DFT results

| crystal | system | method | remark | mean energy of the minority-spin In s level in the conduction band (above the valence band edge) [eV] | bottom of the minority-spin In s level in the conduction band (above the valence band edge) [eV] | top of the minority-spin In s level in the conduction band (above the valence band edge) [eV] | filling of the minority-spin In s level in the conduction band [%] | share on In of the minority-spin In s level in the conduction band [%] |
|---|---|---|---|---|---|---|---|---|
| cubic ZnS (F-43m) with In on 3.12% of the Zn sites (8.0×10²⁰ cm⁻³) | periodic array of neutral dopants, at the undoped r2SCAN lattice, no spin-orbit coupling | LAK on r²SCAN geometries | not checked against measurements | 3.51 | 3.33 | 3.70 | 0.0 | 44 |